{"formula": "Cd2SeS", "sg": "I-42d", "xc": "HSE06", "calculated minimum direct energy gap [eV]": 1.75, "calculated band gap with SOC [eV]": 1.67, "density [g/cm3]": 5.14, "energy relative to the most stable decomposition products [meV/atom]": 5}
{"formula": "Cs4Hg3ZnIn2Al2Te12", "sg": "C2", "xc": "HSE06", "calculated minimum direct energy gap [eV]": 1.61}